Simulation summary

We ran PET-OMAD-S (machine-learned potential) on Al₂Ga₃InN₆ (C222) and found that its B0 is 176 GPa.
We ran PBEsol on In₂Ir (Fm-3m) and found that its B0 is 124 GPa.
We ran PET-OMAD-S (machine-learned potential) on Cs2ZnS2 (Ibam) and found that its B0 is 22 GPa.
When CoCu3Al6 (P3m1) is calculated with PBEsol, the B0 is 125 GPa.